1. elementary step Ni(CO)4* + * → Ni(CO)3* + CO* on Al-terminated Ni2Al3(10-11): harmonic transition-state theory on rev-vdW-DF2 (remark: this method missed its lab check on barriers) log10 of the forward rate constant in s⁻¹ (200 °C) 9.8, log10 of the forward rate constant in s⁻¹ (300 °C) 10.2, log10 of the forward rate constant in s⁻¹ (400 °C) 10.5, log10 of the reaction probability per collision from the gas (300 °C) 0.0